DFT results

r2SCAN on HSE06 geometries gives a defect pair of substitutional C on the Al site and substitutional Zr on the Al site (C(Al)–Zr(Al)) in sapphire (aluminum oxide) (charge -1, spin 1/2, about C1 symmetry, nucleus: O with 3 Al at 1.78 to 1.92 Å and 1 Zr at 2.82 Å, 2.7 Å from the atom with the most spin) (remark: this charge is never the stable one; in a test radical the isotropic part was over 25% off the all-electron value) an isotropic part of the ¹⁷O hyperfine tensor of -4.35 MHz and an anisotropic part b of the ¹⁷O hyperfine interaction (A∥ = a_iso + 2b) of -1.72 MHz.
PBEsol on HSE06 geometries gives vanadium (V, which isn't a vacancy) on Zr's site in monoclinic ZrO2 [P21/c] (charge 0, spin 1/2, about C1 symmetry, nucleus: O with 1 V at 1.90 Å and 2 Zr at 2.09 to 2.10 Å, 1.9 Å from the atom with the most spin) an isotropic part of the ¹⁷O hyperfine tensor of 3.46 MHz, an anisotropic part b of the ¹⁷O hyperfine interaction (A∥ = a_iso + 2b) of -4.29 MHz, an e²qQ/h for ¹⁷O of -1.83 MHz and a Voronoi atomic spin population ρ of 0.007 electrons.
r2SCAN on HSE06 geometries predicts that substitutional Mn on the La site (Mn(La)) in A-lanthana (charge +2, spin 1, about C3v symmetry, nucleus: O with 6 La at 2.46 to 2.86 Å, 5.83 Å from the atom with the most spin, mean of 3 alike) (remark: in a test radical the isotropic part was over 25% off the all-electron value) has an isotropic part of the ¹⁷O hyperfine tensor of -0.55 MHz and an anisotropic part b of the ¹⁷O hyperfine interaction (A∥ = a_iso + 2b) of -0.25 MHz.
hybrid DFT (HSE06) gives a defect pair of substitutional Ga on the Mg site and substitutional Ti on the Mg site (Ga(Mg)–Ti(Mg)) in rock salt magnesia (charge 0, spin 1/2, about C2v symmetry, nucleus: O with 5 Mg at 2.10 to 2.14 Å and 1 Ti at 2.11 Å, 2.11 Å from the atom with the most spin, mean of 2 alike) (remark: this charge is never the stable one) an isotropic part of the ¹⁷O hyperfine tensor of -0.66 MHz, an anisotropic part b of the ¹⁷O hyperfine interaction (A∥ = a_iso + 2b) of -4.34 MHz, an e²qQ/h for ¹⁷O of 1.08 MHz, a quadrupole asymmetry parameter of 0.33, a Voronoi atomic spin population ρ of 0.030 electrons and a p contribution to the site's PAW-sphere spin magnetisation of 0.011 electrons.
DD-PBE0 on HSE06 geometries gives Hf on Ga's site next to Li on Ga's site in beta-Ga2O3 [C2/m] (charge 0, spin 1/2, on the Ga site with 6 O at a mean 2.00 Å and the Ga site with 6 O at a mean 2.00 Å, about C1 symmetry, nucleus: O with 2 Ga at 1.90 to 2.06 Å and 1 Li at 2.13 Å, with the most spin) an isotropic part of the ¹⁷O hyperfine tensor of -52.0 MHz, an anisotropic part b of the ¹⁷O hyperfine interaction (A∥ = a_iso + 2b) of -133 MHz, an e²qQ/h for ¹⁷O of -14.6 MHz and a Voronoi atomic spin population ρ of 0.904 electrons.
hybrid DFT (HSE06) gives a defect pair of substitutional Y on the Hf site and a H interstitial defect (Y(Hf)–Hᵢ) in hafnium orthosilicate [I4₁/amd, No. 141] (charge +1, spin 1/2, about C1 symmetry, nucleus: O with 1 Si at 1.60 Å and 2 Hf at 2.12 to 2.26 Å, 2.63 Å from the atom with the most spin) an isotropic part of the ¹⁷O hyperfine tensor of -1.51 MHz, an anisotropic part b of the ¹⁷O hyperfine interaction (A∥ = a_iso + 2b) of -6.46 MHz, a Voronoi atomic spin population ρ of 0.035 electrons and a p contribution to the site's PAW-sphere spin magnetisation of 0.032 electrons.
r2SCAN on HSE06 geometries gives substitutional Pd on the Hf site (Pd(Hf)) in m-hafnia (charge -1, spin 1/2, about C1 symmetry, nucleus: O with 3 Hf at 2.07 to 2.18 Å and 1 Pd at 2.24 Å, 2.24 Å from the atom with the most spin) (remark: in a test radical the isotropic part was over 25% off the all-electron value) an isotropic part of the ¹⁷O hyperfine tensor of -75.9 MHz and an anisotropic part b of the ¹⁷O hyperfine interaction (A∥ = a_iso + 2b) of -16.5 MHz.
PBEsol on HSE06 geometries predicts that a defect pair of substitutional Hf on the Si site and substitutional S on the O site (Hf(Si)–S(O)) in low quartz (silicon dioxide) (charge +3, spin 1/2, about C1 symmetry, nucleus: O with 1 S at 1.58 Å and 1 Si at 1.74 Å, 1.58 Å from the atom with the most spin) has an isotropic part of the ¹⁷O hyperfine tensor of -9.64 MHz, an anisotropic part b of the ¹⁷O hyperfine interaction (A∥ = a_iso + 2b) of -31.1 MHz, an e²qQ/h for ¹⁷O of -9.03 MHz and a Voronoi atomic spin population ρ of 0.180 electrons.